Calculated properties

Task: estimate the r²SCAN result for a Zn atom (neighbours O at 1.89, 2.01 and 2.10 Å; H at 1.66 Å; nearest metal Ga at 3.02 Å; 1.66 Å from the defect) at an O vacancy holding one H (charge -1; as H on metal; the missing O was bonded to 1 Ga and 2 Zn; nearest metals Ga at 1.8 Å, Zn at 2.1 Å, In at 2.5 Å, Zn at 3.0 Å and Zn at 3.4 Å) in amorphous InGaZnO4 (remark: not checked against measurements; a learned potential made the glass; metals trap two of the electrons, and in HSE06 such forms are almost never as stable as charge +1; includes a lasting rearrangement of the glass; without the cell's charged background, about 0.2 eV higher per unit of positive charge; with the core hole its sign may differ).
Answer: initial-state chemical shift of the Zn 1s binding energy from its mean in the defect-free film 0.90 eV and initial-state zinc 1s core-electron binding energy minus that of the same atom without the defect 0.80 eV